Calculated properties

1. amorphous InGaZnO4 (cooled at 3 K/ps), O atom (bonded to 3 In and 1 Zn; 3.34 Å from the defect) at interstitial H (charge -1; as a hydroxyl; nearest metals Ga at 2.4 Å, Ga at 2.4 Å, In at 2.6 Å, In at 2.7 Å and In at 2.9 Å): LAK on r2SCAN geometries (remark: such values missed their lab check; a learned potential made the glass; metals trap two of the electrons, and in HSE06 such forms are almost never as stable as charge +1) quadrupole coupling C_Q of ¹⁷O 2.85 MHz